DFT results

Q: What does PBEsol give for trigonal ordered Si0.5Sn0.5 in P3m1, trigonal (+1.5% (0001) biaxial strain)?
A: The density of states within about 0.2 eV of the Fermi level is 0.150 states/eV per atom.

Q: What does PBEsol give for fluorite-type cobalt disilicide?
A: The density of states within about 0.2 eV of the Fermi level is 0.337 states/eV per atom, the mean Fermi velocity is 7.627 10⁵ m/s, the shear modulus (Hill average) is 73.33 GPa, the Young's modulus (Hill average) is 195.5 GPa, the elastic constant C11 is 262.7 GPa and the elastic constant C12 is 160.9 GPa.
Measurements on it find a Young's modulus of 160 GPa, a C11 of 225 GPa (single crystal, 298 K, ultrasonic) and a C12 of 138 GPa (single crystal, 298 K, ultrasonic).

Q: What does revTPSS give for TiW2NbSi4 in Pmm2?
A: The density of states within about 0.2 eV of the Fermi level is 0.458 states/eV per atom.

Task: estimate the PBEsol result for a nanosheet of ordered NbSe0.5Te1.5 (ε = +1.6% along the shortest lattice translation, zero transverse strain).
Answer: density of states within about 0.2 eV of the Fermi level 0.883 states/eV per atom, energy relative to the unstrained cell 1.005 meV/atom and uniaxial stress, positive in tension 0.901 N/m

Q: What does revPBE give for bcc chromium (remark: doubtful)?
A: The density of states within about 0.2 eV of the Fermi level is 0.705 states/eV per atom, the mean Fermi velocity is 5.145 10⁵ m/s, the shear modulus (Hill average) is 125.1 GPa, the Young's modulus (Hill average) is 321.4 GPa, the elastic constant C11 is 478.0 GPa and the elastic constant C12 is 133.8 GPa.
Measurements on it find a shear modulus of 115 GPa (293 K, isotropic aggregate), a Young's modulus of 290 GPa (bcc, 293 K), a C11 of 350 GPa (bcc) and a C12 of 66 GPa (single crystal).

Q: What does WC give for hexagonal dinickel germanide (Ni2Ge) in P6_3/mmc, hexagonal (pressure: 6 GPa)?
A: The density of states within about 0.2 eV of the Fermi level is 0.590 states/eV per atom.

Q: What does LDA+SOC give for CuPt-ordered InAs0.5Sb0.5 (remark: doubtful)?
A: The density of states within about 0.2 eV of the Fermi level is 0.044 states/eV per atom.

Task: estimate the PBE result for trigonal PbReSe4 in P3m1, trigonal (pressure: 0.5 GPa).
Answer: density of states within about 0.2 eV of the Fermi level 0.733 states/eV per atom, spin polarisation near the Fermi level 20.40 % and largest spin moment on one atom 0.762 μB